Task: estimate the PBEsol on HSE06 geometries result for interstitial tantalum in elemental silicon (charge +2, spin 3/2, about Td symmetry, nucleus: Si with 4 Si at 2.34 to 2.36 Å, 4.83 Å from the atom with the most spin, mean of 4 alike) (remark: sensitive to the k-mesh; rough, as it's sensitive to the k-mesh; the isotropic part lacks core polarization).
Answer: ²⁹Si Fermi contact term -4.39 MHz and ²⁹Si anisotropic hyperfine parameter b (with A∥ = a + 2b) -0.88 MHz